Computed values

Crystal	Case	Theory	Remark	S_gas − S_solid at 298 K and 1 bar [J/(mol K)]
formation of TaCl4F(g) from 1/4 Ta4Cl16F4(s)	molecular crystal in the I-4 structure, primitive cell of 1 formula unit	rev-vdW-DF2	this method missed its lab check on differences between like compounds; probably too high, as the crystal has no thermal expansion or disorder	190
solid Sn(OCH2tBu)2	molecules joined by long bonds, space group P1, 2 formula units per primitive cell	rev-vdW-DF2	this method missed its lab check on differences between like compounds; probably too high, as the crystal has no thermal expansion or disorder	257
BiBr3 crystal	molecular crystal in the P21/c structure, primitive cell of 4 formula units	rev-vdW-DF2	this method missed its lab check on differences between like compounds; probably too high, as the crystal has no thermal expansion or disorder; the crystal's bond lengths may be wrong, to judge by measurements	192
Ga(C5H11N)Cl3 in the solid state (where C5H11N has the SMILES string C1CCNCC1)	molecular crystal in the P-1 structure, primitive cell of 2 formula units	rev-vdW-DF2	this method missed its lab check on differences between like compounds; probably too high, as the crystal has no thermal expansion or disorder	197
solid Ga(py)I3	molecular crystal in the P-1 structure, primitive cell of 2 formula units	rev-vdW-DF2	this method missed its lab check on differences between like compounds; probably too high, as the crystal has no thermal expansion or disorder; a very soft mode may overstate the entropy and pressure	207
Re(C5H5)(CO)3 crystal	hypothetical molecular crystal, P21/c, primitive cell containing 4 f.u., structure prototype: the Mn analog	rev-vdW-DF2	this method missed its lab check on differences between like compounds; probably too high, as the crystal has no thermal expansion or disorder; a very soft mode may overstate the entropy and pressure	195
solid C8H12Si (SMILES C=C[Si](C=C)(C=C)C=C)	molecular crystal, orthorhombic, Pbca, Z = 8	rev-vdW-DF2	this method missed its lab check on differences between like compounds; probably too high, as the crystal has no thermal expansion or disorder	204
sublimation 1/2 Ga2(C8H18As)2(Et)4(s) → GaAsC12H28(g) (C8H18As has SMILES CC(C)(C)[As-]C(C)(C)C)	hypothetical molecular crystal, P2/c, primitive cell containing 2 f.u., structure prototype: the In analog	rev-vdW-DF2	this method missed its lab check on differences between like compounds; probably too high, as the crystal has no thermal expansion or disorder	260